crystal  symmetry  system  theory  remark  result
4H-SiC  -  Mg at an interstitial site  DD-RSH-CAM + a hydrogenic model with r2SCAN's band mass  a lower state may be missing; this method missed its lab check  (+2/+1) thermodynamic transition level above the valence band edge 3.15 eV; (+2/+1) thermodynamic transition level below the conduction band edge 0.19 eV; (+1/0) thermodynamic transition level above the valence band edge 3.29 eV; (+1/0) thermodynamic transition level below the conduction band edge 0.05 eV
monoclinic HfO2  P21/c  As on O's site, on the 4e site with 3 Hf + 1 O neighbours at a mean 2.19 Å  r2SCAN with HSE06 band edges  the host's gap may be too narrow; this method missed its lab check  (+1/-1) thermodynamic transition level above the valence band edge 3.45 eV; (+1/-1) thermodynamic transition level below the conduction band edge 2.23 eV
Ta substituting for Mo in an isolated 2H-MoS2 monolayer biaxially stretched by 4%  -  -  rev-vdW-DF2  such values missed their lab check  (0/-1) thermodynamic transition level above the valence band edge 0.44 eV; (0/-1) thermodynamic transition level below the conduction band edge 0.47 eV; absolute (0/-1) transition level (vacuum level = 0) -5.50 eV